Computed values

MnB, (001) film, about 8 Å thick, with Co for the outermost Mn
functional: DFT (LDA)
density of states within about 0.2 eV of the Fermi level: 0.803 states/eV per atom
spin polarisation near the Fermi level: 12.37 %
largest spin moment on one atom: 1.563 μB

Ga3P2Sb [Imm2], (010) surface, 6.1 Å film
functional: RPBE
surface energy: 0.65 J/m²

tetragonal InTe [#140], (101) face, 8.1 Å film
functional: HSEsol
electron affinity: 3.96 eV

tetragonal TaNiAl2 [#119], (100) face, 5.6 Å film
functional: DFT-PBE
work function: 4.32 eV